| compound | symmetry | case | method | remark | result |
|---|---|---|---|---|---|
| Ca₄PSbO | I4mm | -0.8% biaxial strain in the (001) plane | PBEsol | - | length of lattice vector a 4.490 Å; lattice parameter c 15.94 Å; density ρ 3.399 g cm⁻³; ⟨dNN⟩ 2.560 Å; minimum distance from P to its nearest neighbors 2.865 Å; longest P–X distance (X = first-shell neighbor) 3.214 Å |
| Si₇C | P-43m | +1% uniaxial strain along [001] | GFN1-xTB (tight binding) | - | mean atomic volume 19 Å³/atom |
| Mg2ZrGeO6 | R3 | - | mBJ | - | calculated smallest valence-to-conduction band gap at the same k-point 5.547 eV |
| AlInP₂ | P-4m2 | - | PBEsol | - | mean atomic volume 23 Å³/atom |
| SnZrGeSi₃N₈ | R3m | +2.4% uniaxial strain along [0001], other dimensions held | GLLB-SC | - | hole effective mass mh* harmonically averaged over directions 0.450 mₑ |
| Sb | Pm-3m | at 6 GPa | PBE | - | ⟨vF⟩ 16.50 10⁵ m/s |
| ScAgS2 | R3m | - | LDA | doubtful: it includes the strain energy of another functional's geometry | heat of formation -1.3 eV per atom |
| molybdenum diboride | P6₃/mmc | at 4 GPa | PBEsol | - | ΔV/V -1.241 % |